crystal; symmetry; case; functional; remark; result
N on O's site in amorphous In-Ga oxide (In:Ga = 1:1); -; Fermi level at the conduction band minimum, against ½N2 and ½O2; HSE06 (relaxed in HSE06); "a learned potential made the glass; not checked against measurements, and a related check on crystals missed"; "standard deviation of the defect formation energy across sites (q = +1) 0.59 eV; standard deviation of the defect formation energy across sites (q = 0) 0.17 eV; standard deviation of the defect formation energy across sites (q = -1) 0.33 eV"
4H-SiC; P63mc; In on C's site, 4H polytype, hexagonal (h) C site, charge +1, 2 unpaired electrons, no free-carrier scattering, averaged over directions; r2SCAN + T-matrix and Boltzmann transport; "this method missed its lab check on dopants that give free carriers; the defect's scattering is probably a little low; leaves out scattering by the defect's spin or reorientation"; "phonon thermal conductivity at room temperature and a defect density of 1 × 10¹⁷ cm⁻³ 425 W/m-K; phonon heat conductivity for 1 × 10¹⁸ defects per cubic centimetre at room temperature 398 W/m-K; phonon contribution to the thermal conductivity at room temperature with 1 × 10¹⁹ defects per cm³ 286 W/m-K; lattice contribution to the thermal conductivity at room temperature with 1 × 10²⁰ defects per cm³ 119 W/m-K"
dissociative electron capture by InF(OH) in the gas phase giving InF + OH⁻; -; -; ωB97M-V//ωB97X-D3(BJ); not checked against measurements; minimum energy thermochemically required for the reaction at 0 K -0.22 eV
the transition state of the gas-phase reaction Si(CH3)3(N(CH3)2) + SiH(NH2)3 → SiH(CH3)3 + Si(NH2)3(N(CH3)2); -; "singlet path; second reactant: a molecular model of a hydride on nitride; surface modeled: silicon nitride"; ωB97X-D3(BJ); -; "absolute value of the imaginary frequency 163 cm-1; Hirshfeld partial charge summed over the first reactant's atoms 0.00 e"
bare W(110) vs. a-SiO₂ (4.1 OH/nm²); -; "initial uptake of Hf(NO3)4 after the inhibitor aniline (100 Pa; a layer with a one-molecule gap in each cell wherever it stays), precursor at 10 Pa"; transition-state theory on optB88-vdW//r2SCAN+rVV10 (no better than guessing on published processes); "r2SCAN+rVV10 missed its lab check on sticking probabilities; first steps on ideal surfaces, not a film's selectivity; one patch of a glass that a learned potential made; the slab has a lower form; this approach missed its lab check on selectivity; uptake on W(110) may be too high"; "log10 of the W(110)/SiO₂ uptake rate ratio at 250 °C 2.4; log10 of the W(110)/SiO₂ uptake rate ratio at 350 °C 3.0"
GaInO₄Zn; P2/m; nearest-neighbor Si_Ga–Zn_Ga pair, Ga and Zn ordered in rows, charge 0; r²SCAN; such values missed their lab check; "initial-state ΔBE(O 1s) vs. defect-free crystal (single atom at r = 0.9 Å from defect center) -0.08 eV; initial-state ΔBE(O 1s) vs. defect-free crystal (single atom at r = 2.3 Å from defect center) 0.16 eV; initial-state ΔBE(O 1s) vs. defect-free crystal (single atom at r = 2.4 Å from defect center) 0.40 eV; initial-state ΔBE(O 1s) vs. defect-free crystal (single atom at r = 2.5 Å from defect center) -0.27 eV; initial-state ΔBE(O 1s) vs. defect-free crystal (single atom at r = 2.6 Å from defect center) -0.44 eV; initial-state ΔBE(O 1s) vs. defect-free crystal (single atom at r = 2.9 Å from defect center) -0.34 eV"
IrH(PF₃)₄ adsorbed on P-precovered Ir(111) with 5.0 P atoms per nm²; -; 1.61 nm² cell; r2SCAN+rVV10//rev-vdW-DF2; "the same calculation in rev-vdW-DF2 missed its lab check on clean surfaces; an adsorbed state may be short-lived"; shift in adsorption energy vs. the clean surface (positive if weaker) 0.18 eV
AlIr; Pm3̄m; freestanding 0.85-nm-thick (110)-oriented thin film, 4 atomic layers; RPBE on rescaled r2SCAN geometries; this method missed its lab check on elements' work functions; Φ 4.94 eV